Calculated properties

Al3GaInAs5 (space group Imm2), (100) face, film 8.1 angstroms in thickness by PBEsol+D3(BJ) → theoretical minimum direct energy gap 1.354 eV
niobium molybdenum sulfide NbMoS$_{4}$ (space group Cm, #8), bismuth on the sulfur site (Bi$_{S}$) (site 1 of 4), 1 out of 24 by r2SCAN+D3(BJ) → lattice parameter along the a axis 12.46 angstrom, unit-cell parameter b 3.255 angstrom, unit-cell parameter c 5.621 angstrom, mean dopant–neighbour distance over the 3 closest atoms 2.990 angstrom, ΔV$_{atom}$/V$_{atom}$ 1.493 %
Ge$_{2}$N$_{2}$O (space group Cmc2$_{1}$, #36), (010) face, d$_{slab}$ = 11.7 Å by PBE+D3(BJ) → VBM depth below vacuum 6.62 eV
SnPtS$_{2}$Se$_{2}$ (space group P2/m, #10), nanosheet, 2L by r2SCAN+D3(BJ) (remark: doubtful) → hole effective mass (harmonic mean over directions) 0.879 m_0
ruthenium palladium germanide RuPdGe$_{2}$ (space group P2$_{1}$, #4), (100) face, d$_{slab}$ = 4.8 Å by DFT (r2SCAN) → EA 4.56 eV
lutetium bismuth aluminum oxide LuBiAl$_{2}$O$_{6}$ (space group R3, #146), tin on the bismuth site (Sn$_{Bi}$), 1 out of 4 by DFT-PBE → M$_{tot}$ per cell 0.999 Bohr magnetons, maximum site-projected spin moment 0.341 Bohr magnetons
Cs$_{2}$Sn$_{2}$Cl$_{3}$Br$_{3}$ (space group Amm2, #38) by PET-MAD-S 1.6 (machine-learned potential) → mean atomic volume 36.8 Å³ per atom
ordered Ge$_{0.4}$Si$_{0.6}$ (space group Cm, #8), neutral interstitial lithium (Li$_{i}$), 30-site supercell, μ_Si at the Si-rich limit by DFT-PBEsol → energy of formation 0.17 eV
CuPt-ordered Ga$_{0.5}$Al$_{0.5}$As (space group R3m, #160) by MACE-MPA-0 (machine-learned potential) → mean atomic volume 23.5 Å³ per atom
CsBrF (space group I4/mmm) by SevenNet-0 (machine-learned potential) → ΔE$_{f}$ -1.87 eV per atom
rock-salt ScN (space group Fm$\bar{3}$m, #225), (110) face, d$_{slab}$ = 12.7 Å by DFT-PBEsol → EA 3.24 eV
HfZrTi$_{3}$MoN$_{6}$ (space group Cm, #8) by DFT-PBE → DOS within ~0.4 eV of E$_{F}$ 0.408 states/eV per atom